Task: estimate the r2SCAN result for rhombohedral Cr2AlCoN4 [R-3m].
Answer: bulk modulus B0 286 GPa

Q: What does r2SCAN give for Mg3MoN4 [Fmm2]?
A: The bulk modulus B0 is 129 GPa.

Q: What does r2SCAN give for LiTa3N4 [Pmma]?
A: The bulk modulus B0 is 292 GPa.

Q: What does r2SCAN give for cubic CsGeI3 [Pm-3m]?
A: The bulk modulus B0 is 21 GPa.

Task: estimate the PBEsol result for tetragonal Mn5V7C4 [P4/mmm].
Answer: bulk modulus B0 267 GPa

Task: estimate the r2SCAN result for cubic AlZn3Cu8Ti4 [Pm-3m].
Answer: bulk modulus B0 148 GPa

Q: What does r²SCAN+U give for Cu6HfO8 [Fm-3m]?
A: The bulk modulus B0 is 151 GPa.

Task: estimate the r2SCAN result for tetragonal IrRhMn2 [P4/mmm].
Answer: bulk modulus B0 198 GPa

Q: What does r2SCAN give for Ti3BO [Cmcm]?
A: The bulk modulus B0 is 196 GPa.

Q: What does r²SCAN+U give for monoclinic Fe2Ni3Mg6O12 [C2/m]?
A: The bulk modulus B0 is 182 GPa.

Q: What does r²SCAN+rVV10 give for triclinic Al4Fe2Zn3Te12 [P1]?
A: The bulk modulus B0 is 35 GPa.

Task: estimate the r2SCAN result for tetragonal BeBP3 [I41md].
Answer: bulk modulus B0 121 GPa